First-principles data

MgCd2S3 (Cmc2_1, No. 36); r2SCAN meta-GGA; bulk modulus: 60 GPa
HgTi2O5 (P-1, No. 2); r²SCANh; enthalpy of formation: -2.56 eV/atom
CuIrO2 (R-3m, No. 166); r2SCAN meta-GGA; volume per atom: 12.2 Å^3/atom
Sc4SbSeBr4 (P2/m, No. 10); r2SCAN meta-GGA; bulk modulus: 21 GPa
PdGa (Pnma, No. 62); r2SCAN meta-GGA; ρ: 9.35 g/cm³; cohesive energy Ec: 4.03 eV/atom; electronic density of states at the Fermi level N(EF): 0.388 per eV per atom
MgZn4O5 (P3m1, No. 156); r2SCAN meta-GGA; enthalpy of formation: -1.88 eV/atom
Tl2VO3 (P21/m); r²SCAN+U (remark: the magnetic order is undecided); maximum local moment m_max: 0.75 μ_B; μ0M: 0.10 T; energy of the lowest non-ferromagnetic order relative to the ferromagnetic state: 0.0 meV per magnetic atom
Ag2HgSnS4 (I-42m, No. 121); r²SCAN+rVV10; enthalpy of formation: -0.29 eV/atom
alpha-SrBr2; r²SCAN, without spin-orbit coupling, over all directions; me*: 0.33 m_e
ilmenite-type CuVO3 (R-3, No. 148); HSE06 hybrid DFT; magnetization M: 0.00 Bohr magnetons per atom
La2AlI3 (P4/nmm, No. 129); r2SCAN meta-GGA; enthalpy of formation: -1.25 eV/atom
Mg3HgTe4 (P-43m, No. 215); HSEsol, of the electrons alone, at long wavelengths; n_max − n_min: 0.000; refraction index: 2.479